First-principles data

ωB97M-V//ωB97X-D3(BJ) run on gaseous SiF2(OAc), name: (acetato)difluorosilicon (remark: not checked against measurements) finished: adiabatic EA = 2.63 eV
B2GP-PLYP-D3(BJ)//ωB97X-D3(BJ) run on gaseous BiPh3, name: triphenylbismuth (remark: not checked against measurements; the ion is at best metastable) finished: adiabatic EA = -0.07 eV, anion vertical detachment energy = 0.63 eV
B2GP-PLYP-D3(BJ)//ωB97X-D3(BJ) run on gaseous PbH4, name: lead tetrahydride (remark: not checked against measurements; the ion is at best metastable) finished: adiabatic EA = -0.10 eV, anion vertical detachment energy = 1.36 eV
B2GP-PLYP-D3(BJ)//ωB97X-D3(BJ) run on gaseous Fe(C4H6), name: (butadiene)iron (remark: not checked against measurements; a ground state's spin is unsure) finished: adiabatic EA = 0.43 eV, anion vertical detachment energy = 0.43 eV
ωB97M-V//ωB97X-D3(BJ) run on gaseous SiH2Br2, name: dibromosilane (remark: not checked against measurements) finished: adiabatic EA = 0.66 eV, anion vertical detachment energy = 2.60 eV
CCSD(T)//ωB97X-D3(BJ) run on gaseous SnH3(vinyl), name: trihydrido(vinyl)tin (remark: not checked against measurements; the ion is at best metastable) finished: adiabatic EA = -0.51 eV, anion vertical detachment energy = 0.79 eV
PBE0-D3(BJ)//ωB97X-D3(BJ) run on gaseous BMe3(PH3), name: trimethyl(phosphine)boron (remark: not checked against measurements; the ion is at best metastable; a dipole-bound anion wouldn't show in this basis) finished: adiabatic electron affinity (anion is a weakly bound complex of fragments) = 0.00 eV
PBE0-D3(BJ)//ωB97X-D3(BJ) run on gaseous GaH3(NH3), name: amminetrihydridogallium (remark: not checked against measurements; the ion is at best metastable; a dipole-bound anion wouldn't show in this basis) finished: adiabatic electron affinity (anion is a weakly bound complex of fragments) = -0.27 eV
ωB97M-V//ωB97X-D3(BJ) run on gaseous InBr2(py), name: dibromo(pyridine)indium (remark: not checked against measurements) finished: adiabatic electron affinity (anion is a weakly bound complex of fragments) = 2.72 eV
CCSD(T)//ωB97X-D3(BJ) run on gaseous AlCl(NH3), name: amminechloroaluminium (remark: not checked against measurements; the ion is at best metastable; a dipole-bound anion wouldn't show in this basis) finished: adiabatic electron affinity (anion is a weakly bound complex of fragments) = -0.12 eV
ωB97M-V//ωB97X-D3(BJ) run on gaseous Cu(acac)(NCMe), name: (acetonitrile)(acetylacetonato)copper (remark: not checked against measurements; the ion is at best metastable; a dipole-bound anion wouldn't show in this basis) finished: adiabatic EA = -0.06 eV
B2GP-PLYP-D3(BJ)//ωB97X-D3(BJ) run on gaseous InH3(PMe3), name: trihydrido(trimethylphosphine)indium (remark: not checked against measurements; the ion is at best metastable; a dipole-bound anion wouldn't show in this basis) finished: adiabatic electron affinity (anion is a weakly bound complex of fragments) = -0.21 eV
PBE0-D3(BJ)//ωB97X-D3(BJ) run on gaseous Ta(OMe)5, name: pentamethoxotantalum (remark: not checked against measurements; the ion is at best metastable) finished: adiabatic EA = -0.30 eV, anion vertical detachment energy = 0.53 eV
PBE0-D3(BJ)//ωB97X-D3(BJ) run on gaseous CF3C≡CF, name: tetrafluoropropyne (remark: this method's mean absolute error is over its lab check's limit) finished: adiabatic EA = 0.86 eV
B2GP-PLYP-D3(BJ)//ωB97X-D3(BJ) run on gaseous SnMe3(CH2Ph), name: (benzyl)trimethyltin (remark: not checked against measurements; the ion is at best metastable) finished: adiabatic EA = -0.42 eV, anion vertical detachment energy = 0.72 eV
r²SCAN-D4//ωB97X-D3(BJ) run on gaseous SnMe3(NSi2H6), name: (disilylamido)trimethyltin (remark: not checked against measurements; the ion is at best metastable) finished: adiabatic EA = 0.18 eV, anion vertical detachment energy = 1.85 eV
ωB97M-V//ωB97X-D3(BJ) run on gaseous P(iPr)Cl, name: chloro(isopropyl)phosphorus (remark: not checked against measurements) finished: adiabatic EA = 1.27 eV
PBE0-D3(BJ)//ωB97X-D3(BJ) run on gaseous Se(SiMe3)2, name: bis(trimethylsilyl)selenium (remark: not checked against measurements; the ion is at best metastable) finished: adiabatic EA = -0.62 eV, anion vertical detachment energy = 1.57 eV
ωB97M-V//ωB97X-D3(BJ) run on gaseous RuI2, name: ruthenium diiodide (remark: not checked against measurements) finished: adiabatic EA = 3.15 eV
PBE0-D3(BJ)//ωB97X-D3(BJ) run on gaseous ZnEtPh, name: ethyl(phenyl)zinc (remark: not checked against measurements; the ion is at best metastable) finished: adiabatic EA = -0.19 eV, anion vertical detachment energy = 0.60 eV
CCSD(T)//ωB97X-D3(BJ) run on gaseous ZnS, name: zinc monosulfide finished: adiabatic EA = 2.27 eV
ωB97M-V//ωB97X-D3(BJ) run on gaseous (CH3)3COC(O)CH2 (remark: not checked against measurements) finished: adiabatic EA = 1.67 eV
ωB97M-V//ωB97X-D3(BJ) run on gaseous Hf(vinyl)(OMe)3, name: trimethoxo(vinyl)hafnium (remark: not checked against measurements; the ion is at best metastable) finished: adiabatic EA = -0.62 eV, anion vertical detachment energy = 0.47 eV
ωB97M-V//ωB97X-D3(BJ) run on gaseous AlMe2(NHMe2), name: (dimethylamine)dimethylaluminium (remark: not checked against measurements) finished: adiabatic EA = 0.29 eV
PBE0-D3(BJ)//ωB97X-D3(BJ) run on gaseous Ge(dmamp)2, name: bis(1-dimethylamino-2-methyl-2-propoxo)germanium (remark: not checked against measurements; the ion is at best metastable) finished: adiabatic electron affinity including structural rearrangement of the anion = -0.51 eV, VDE (rearranged anion) = 0.76 eV
ωB97M-V//ωB97X-D3(BJ) run on gaseous CF3CF2CF2CF2CF2CF2 (remark: not checked against measurements) finished: adiabatic EA = 2.18 eV
r²SCAN-D4//ωB97X-D3(BJ) run on gaseous Nb(NH2)3, name: triamidoniobium (remark: not checked against measurements; a ground state's spin is unsure) finished: adiabatic EA = 0.13 eV, anion vertical detachment energy = 0.80 eV
B2GP-PLYP-D3(BJ)//ωB97X-D3(BJ) run on gaseous TeOF4, name: tetrafluorooxotellurium finished: adiabatic EA = 3.75 eV
ωB97M-V//ωB97X-D3(BJ) run on gaseous SnH2(NHMe), name: dihydrido(methylamido)tin (remark: not checked against measurements) finished: adiabatic EA = 1.83 eV
ωB97M-V//ωB97X-D3(BJ) run on gaseous CF3C(O)C(CF3)2 (remark: not checked against measurements) finished: adiabatic EA = 4.11 eV
PBE0-D3(BJ)//ωB97X-D3(BJ) run on gaseous Si(tBu)Cl2, name: (tert-butyl)dichlorosilicon (remark: this method's mean absolute error is over its lab check's limit) finished: adiabatic EA = 2.10 eV
PBE0-D3(BJ)//ωB97X-D3(BJ) run on gaseous BCl2(NHMe), name: dichloro(methylamino)borane (remark: not checked against measurements; the ion is at best metastable; a dipole-bound anion wouldn't show in this basis) finished: adiabatic EA = -0.57 eV